Simulation summary

When Ti₂TaNb₂O₇(PO₄)₃ (P2/c) is calculated with r²SCAN, the compression modulus is 123 GPa. When the (112̄0) surface of CoZr₁₆Br₃₁ (R3m) is calculated with r2SCAN+rVV10 (remark: perhaps lowered by a distortion), the surface energy per unit area is 0.83 J/m².